According to ωB97X-D3(BJ), the TS of the oxidative addition Rh(CH2CHCH2)(CO)(g) + Si2H6(g) → Rh(CH2CHCH2)(SiH3)2(CO)(g) (singlet path) has a Si-Si distance (breaking bond) of 2.51 Å, a Si-Si Mayer bond order (breaking bond) of 0.62, a Rh-Si distance (shorter forming bond) of 2.31 Å, a Rh-Si Mayer bond order (shorter forming bond) of 0.62, a Rh-Si distance (longer forming bond) of 2.44 Å and a Rh-Si Mayer bond order (longer forming bond) of 0.58.

At the B3LYP-D4/C-PCM level, the second intermediate in the aqueous cleavage of the Si-Si bond of Si(OH)3-SiH3 (a cluster model of silicon) by water (1 further explicit water, in pure water, associative path; at this point: with the bond broken and a new group on the center) shows a Si-Si distance (bond to the leaving group) of 4.228 Å.

According to B3LYP-D4/C-PCM, the intermediate in the aqueous oxidation of the Si-Si bond of SiH(SiH3)(OH)-SiH3 (a cluster model of silicon) by peracetic acid (3 further explicit waters, etchant at 1 mol/L, multistep oxidation; at this point: adduct) has a Si-Si distance (bond to the leaving group) of 2.370 Å.

According to B3LYP-D4/C-PCM, the first transition state in the aqueous oxidation of the Si-Si bond of SiF3-SiH3 (a cluster model of silicon) by peracetic acid (3 further explicit waters, etchant at 1 mol/L, multistep oxidation; at this point: Si-O forms and H transfer) has a Si-Si distance (bond to the leaving group) of 2.340 Å, a magnitude of the imaginary frequency of 183 cm-1, a Si-O distance (forming bond) of 2.110 Å and an angle between the forming bond and the bond to the leaving group of 88 degrees.

At the B3LYP-D4/C-PCM level, the first intermediate in the aqueous cleavage of the Si-Si bond of SiH3-SiH3 (a cluster model of silicon) by HF2⁻ (3 further explicit waters, etchant at 1 mol/L, associative path; at this point: adduct) shows a Si-Si distance (bond to the leaving group) of 2.443 Å, a Si-F distance (new bond) of 1.914 Å and an angle between the new bond and the bond to the leaving group of 176 degrees.

According to B3LYP-D4/C-PCM, the first transition state in the aqueous cleavage of the Si-Si bond of Si(SiH3)(OH)2-SiH3 (a cluster model of silicon) by HO2⁻ (keeping its O-O bond) (3 further explicit waters, etchant at 1 mol/L, associative path; at this point: Si-O forms) has a Si-Si distance (bond to the leaving group) of 2.348 Å, a magnitude of the imaginary frequency of 80 cm-1, a Si-O distance (forming bond) of 2.361 Å and an angle between the forming bond and the bond to the leaving group of 78 degrees.

At the B3LYP-D4/C-PCM level, aqueous SiH2-SiH2 in the ring SiH2(SiH2)4 (before any attack on the bond shown by the dash) shows a Si-Si distance (bond to the leaving group) of 2.362 Å.

At the B3LYP-D4/C-PCM level, the second transition state in the aqueous cleavage of the Si-Si bond of SiH2(OH)-Si(SiH3)2GeH3 (a cluster model of SiGe) by OH⁻ (3 further explicit waters, etchant at 1 mol/L, associative path; at this point: Si-Si breaks) shows a Si-Si distance (bond to the leaving group) of 2.720 Å and a magnitude of the imaginary frequency of 104 cm-1.

At the B3LYP-D4/C-PCM level, the intermediate in the aqueous oxidation of the Si-Si bond of SiHF-Si on an edge of a ten-atom cage cut from silicon and capped with H, as on a (100) face (a cluster model of silicon) by H2O2 (3 further explicit waters, etchant at 1 mol/L, multistep oxidation; at this point: adduct) shows a Si-Si distance (bond to the leaving group) of 2.369 Å, a Si-O distance (new bond) of 1.938 Å and an angle between the new bond and the bond to the leaving group of 86 degrees.

According to B3LYP-D4/C-PCM, the intermediate in the aqueous oxidation of the Si-Si bond of SiF-Si across the dimer of a nine-atom cage cut from Si(100) and capped with H (a cluster model of silicon) by H2O2 (3 further explicit waters, etchant at 1 mol/L, multistep oxidation; at this point: adduct) has a Si-Si distance (bond to the leaving group) of 2.530 Å, a Si-O distance (new bond) of 1.773 Å and an angle between the new bond and the bond to the leaving group of 79 degrees.

According to B3LYP-D4/C-PCM, the third transition state in the aqueous oxidation of the Si-Si bond of SiHF2-SiH3 (a cluster model of silicon) by HO2⁻ (3 further explicit waters, etchant at 1 mol/L, multistep oxidation; at this point: Si-O forms and Si-O breaks) (remark: the vibrations don't confirm a saddle) has a Si-Si distance (bond to the leaving group) of 2.334 Å, a magnitude of the imaginary frequency of 21 cm-1, a Si-O distance (forming bond) of 2.840 Å and an angle between the forming bond and the bond to the leaving group of 46 degrees.

According to B3LYP-D4/C-PCM, the third transition state in the aqueous cleavage of the Si-Si bond of SiH2(SiH3)-SiH3 (a cluster model of silicon) by OH⁻ (3 further explicit waters, etchant at 1 mol/L, associative path; at this point: H transfer) has a Si-Si distance (bond to the leaving group) of 4.117 Å and a magnitude of the imaginary frequency of 866 cm-1.